DFT results

r²SCAN+U predicts that Ti₂Na₂O₅ (space group Fdd2, #43) has a mean atomic volume of 15.9 Å³ per atom.